DFT results

rev-vdW-DF2//r²SCAN+rVV10 gives the removal of one surface atom as SiF3(g) on Si0.5Ge0.5(100)-(2×1), each dimer atom carrying one H, after 3.3 HF per nm² have adsorbed (cell area 1.23 nm²) (remark: not checked against measurements; a rebuilt layer, which a real surface needn't reach; an upper bound; one random arrangement of the alloy) a ΔE_removal at the most favorable site found, with any ligands drawn from the surface of 2.97 eV.